{"compound": "Pd4Al3Ge", "space_group": "Im-3m", "method": "r²SCAN", "net moment [μB/atom]": 0.00}
{"compound": "cubic antiperovskite Mg3AsN", "method": "r²SCAN", "net moment [μB/atom]": 0.00}
{"compound": "Ca2Sc2InO2", "space_group": "I4/mmm", "method": "r²SCAN", "net moment [μB/atom]": 0.24}
{"compound": "HfNH", "space_group": "Pnma", "method": "optB86b-vdW", "net moment [μB/atom]": 0.00}
{"compound": "Y4Ir2CuAg", "space_group": "P4/mmm", "method": "r²SCAN", "net moment [μB/atom]": 0.00}
{"compound": "GeSiS3", "space_group": "P1", "method": "r²SCAN", "net moment [μB/atom]": 0.00}
{"compound": "BaPbZr2S6", "space_group": "P21/m", "method": "r²SCAN+rVV10", "net moment [μB/atom]": 0.00}
{"compound": "K4Zn4H6Te3", "space_group": "Cmc21", "method": "r²SCAN+rVV10", "net moment [μB/atom]": 0.00}
{"compound": "Nb4Al4Si4C11", "space_group": "P3m1", "method": "r²SCAN", "net moment [μB/atom]": 0.00}
{"compound": "ReAlSi", "space_group": "I4mm", "method": "GGA-PBEsol", "net moment [μB/atom]": 0.00}
{"compound": "Rb2NaInF6", "space_group": "Fm-3m", "method": "r²SCAN", "net moment [μB/atom]": 0.00}
{"compound": "CsC6O3NH4", "space_group": "P2_1/c", "method": "r²SCAN", "net moment [μB/atom]": 0.00}